{"compound": "RuAl", "space_group": "Pm-3m, no. 221", "system": "Mn solute, element-rich limits at μ_i = μ_i(pure element) or where a vacancy formation energy reaches zero, other compounds neglected", "method": "r²SCAN", "remark": "this method missed its lab check; this route is in doubt", "activation energy for Ru-vacancy-mediated diffusion at equilibrium under Ru-rich conditions, referenced to the most stable site [eV]": 4.50, "activation energy for Al-vacancy-mediated diffusion at equilibrium under Ru-rich conditions, referenced to the most stable site [eV]": 6.51, "activation energy for Ru-vacancy-mediated diffusion at equilibrium under Al-rich conditions, referenced to the most stable site [eV]": 2.51, "activation energy for Al-vacancy-mediated diffusion at equilibrium under Al-rich conditions, referenced to the most stable site [eV]": 10.21}